First-principles data

Q: What does r²SCAN+rVV10 give for a surface W atom (bonded to 10 W, and to Hf of the adsorbate; 0.1 Å below the adsorbate-free surface's top heavy atom) beside intact adsorbed HfF4 on bare W(110) (coverage 0.88 per nm²)?
A: The shortest W–W bond length is 2.63 Å, the d$_{max}$(W–W) is 3.30 Å and the surface–adsorbate W–Hf bond length is 2.77 Å.